DFT results

Within MACE-MPA-0 (machine-learned potential), tetragonal TiAg$_{5}$ [P4/mmm, tetragonal] is found to have an average volume per atom of 17.8 Å3/atom.

Within DFT-r2SCAN, tetragonal V$_{5}$Ga$_{4}$ [I4/mmm, tetragonal] ((001)-plane biaxial strain: +2.25%) is found to have an ε$_{zz}$ (z normal to the (001) plane) of -2.506 %.

Within DFT-HSE06, tetragonal Sc$_{4}$ZrCd$_{5}$ [P4/mmm, tetragonal] is found to have a density of states within about 0.2 eV of the Fermi energy of 0.600 states/eV per atom, a Voigt–Reuss–Hill shear modulus of 38.62 GPa, an E$_{Hill}$ of 99.12 GPa, a single-crystal elastic constant C11 of 97.98 GPa, a single-crystal elastic constant C12 of 65.40 GPa and a single-crystal elastic constant C13 of 65.55 GPa.

Within DFT-HSE06, GeBiSbTe4 [P21/m] is found to have a theoretical band gap E$_{g}$ of 0.77 eV. When GeBiSbTe4 (trigonal, R-3m) is measured, the band gap is 0.2 eV.

Within DFT-r2SCAN, rhombohedral Al$_{4}$ZrTi$_{2}$O$_{12}$ [R$\bar{3}$, rhombohedral] (uniaxial [11$\bar{2}$0] strain of +1.5%) is found to have a cell parameter a of 4.881 Å, a unit cell dimension c of 26.89 Å, a crystallographic density D$_{x}$ of 4.328 g/cm³, a mean nearest-neighbor separation of 1.874 Å, a shortest Zr–X distance (X in the first shell) of 2.113 Å and a longest Zr–X distance (X = first-shell neighbor) of 2.120 Å.

Within HISS, cubic Cu$_{3}$As [Pm$\bar{3}$n, cubic] is found to have a theoretical band gap E$_{g}$ of 0.00 eV.

RbAlBiH [R3m] was studied in DFT-PBEsol (remark: doubtful), where its average electronic part of the relative permittivity equals 10.39 and its directionally averaged long-wavelength refractive index equals 3.224.

Within SCAN0, trigonal SrRuTeO$_{6}$ [P312, trigonal] is found to have a net magnetization of 0.22 μB/atom.

Within DFT-r2SCAN, tetragonal VZnHgGa [I4/mmm, tetragonal] is found to have a formation energy per atom of 0.08 eV/atom.

Within DFT-r2SCAN, monoclinic K$_{4}$HClBr$_{2}$ [P2/m, monoclinic] is found to have a Voigt–Reuss–Hill shear modulus of 9.10 GPa, an E$_{Hill}$ of 22.92 GPa, a Poisson's ratio (Hill) of 0.260, a v$_{L}$ (polycrystal) of 3.498 km s⁻¹ and a transverse sound velocity v$_{t}$ of the polycrystalline aggregate of 1.994 km s⁻¹.

Within DFT-HSE06, cubic Ba$_{2}$WTiO$_{6}$ [Fm$\bar{3}$m, cubic] is found to have a B$_{0}$ of 188 GPa.

Within HSE06+D3(BJ), monoclinic C$_{6}$H$_{14}$O$_{5}$ [C2, monoclinic] (under 4.5 GPa) is found to have a theoretical min. direct gap of 7.946 eV and a m$_{h}$* (harmonic average over directions) of 1.787 m_0.

Within DFT (LDA), trigonal HfZrTaTe$_{6}$ [P3m1, trigonal] (remark: doubtful: it includes the strain energy of another functional's geometry) is found to have a formation energy per atom of -0.64 eV/atom.

Ta2W3 [R-3m] (-3% uniaxial strain along [0001]) was studied in EAM (force field), where its strain energy per atom equals 16.93 meV per atom and its uniaxial stress σ (positive in tension) equals -11.33 GPa.

Within DFT-r2SCAN, cubic Ti$_{3}$GaC [Pm$\bar{3}$m, cubic] is found to have a cell parameter a of 4.146 Å, a crystallographic density D$_{x}$ of 5.250 g/cm³, a mean nearest-neighbor separation of 2.245 Å, a shortest Ti–X distance (X in the first shell) of 2.073 Å and a longest Ti–X distance (X = first-shell neighbor) of 2.073 Å.

pyrite-type SiN$_{2}$ (uniaxial [001] strain of -2.4%) was studied in DFT-HSE06 (remark: doubtful), where its m$_{h}$* (harmonic average over directions) equals 0.685 m_0.

rhombohedral ScZr$_{2}$Rh$_{4}$Zn [R$\bar{3}$m, rhombohedral] ((11$\bar{2}$0)-plane biaxial strain: -3%) was studied in PET-MAD-S 1.6 (machine-learned potential), where its average volume per atom equals 15.8 Å3/atom.

tetragonal Ti$_{3}$Pd$_{5}$ [P4/mmm, tetragonal] (uniaxial [100] strain of +1.2%) was studied in HSE03, where its average volume per atom equals 15.3 Å3/atom.

Within DFT-HSE06, hexagonal GaB$_{2}$As$_{3}$ [P6$_{3}$mc, hexagonal] ((0001)-plane biaxial strain: +1%) is found to have a theoretical band gap E$_{g}$ of 0.70 eV.

Within TASK, monoclinic SrCa$_{2}$PbTe$_{4}$ [P2/m, monoclinic] (remark: doubtful) is found to have a m$_{e}$* of 0.40 m_0.

Within PET-OMAD-S (machine-learned potential), rhombohedral Lu$_{4}$Sb$_{2}$BiAs [R3m, rhombohedral] (R3m-type order, 20% pairs of dissimilar atoms) (remark: doubtful: it relaxed to a cell whose proportions differ from the given one's by over 8%) is found to have an average volume per atom of 26.6 Å3/atom.

rhombohedral AgCu$_{8}$ [R$\bar{3}$, rhombohedral] was studied in OFR2 (remark: doubtful: it includes the strain energy of another functional's geometry), where its energy per atom referenced to the P$\bar{3}$1m structure equals 1.82 meV per atom.

trigonal Ti$_{5}$Ir$_{3}$Ga$_{2}$ [P3m1, trigonal] was studied in DFT-r2SCAN, where its crystallographic density D$_{x}$ equals 10.21 g/cm³, its mean nearest-neighbor separation equals 2.688 Å, its cell parameter a equals 2.891 Å, its unit cell dimension c equals 21.47 Å and its mean Ir-site bond distance (CN = 12) equals 2.778 Å.

Within DFT-r2SCAN, Rb3TaSeTe3 [Cm] (Cm order with 53% unlike pairs) (remark: doubtful: a label or description may not fit the structure that was computed) is found to have an energy difference ΔE with respect to the R3m ordered configuration of -1.374 meV per atom.

Bi-IV [Cmce] (+4.5% uniaxial strain along [001]) was studied in DFT-HSE06 (remark: doubtful), where its density of states within about 0.2 eV of the Fermi energy equals 0.498 states/eV per atom and its strain energy per atom equals 6.748 meV per atom.

Within DFT-r2SCAN, PdIn3Bi3 [I4mm] is found to have a formation energy per atom of -0.02 eV/atom.

LaMnTiSi2 [I-4m2] (on the lattice of LaMnTiGe2) was studied in MS-PBEl (remark: doubtful), where its density of states within about 0.2 eV of the Fermi energy equals 0.640 states/eV per atom, its spin polarisation near the Fermi level equals -41.05 % and its largest local magnetic moment (spin contribution) equals 3.046 Bohr magnetons.

monoclinic In$_{3}$AsS$_{3}$ [Cm, monoclinic] was studied in MACE-MPA-0 (machine-learned potential), where its lowest Γ-point phonon frequency excluding acoustic modes (imaginary reported as negative) equals 39.07 1/cm.

InAlS2 [Cm] was studied in DFT-HSE06, where its theoretical min. direct gap equals 1.827 eV.

tetragonal Sr$_{2}$CaBN$_{3}$ [P4/mmm, tetragonal] was studied in DFT-r2SCAN, where its m$_{e}$* equals 0.33 m_0.

Sc3NbCo4 [P4/mmm] was studied in PBEsol+DMFT (remark: doubtful: the result may owe much to the strain of another method's geometry), where its maximum PM-phase persistent d-shell moment equals 0.522 Bohr magnetons and its quasiparticle mass enhancement equals 1.681.

OsP4 [C2221] was studied in WC, where its m$_{e}$* equals 0.33 m_0.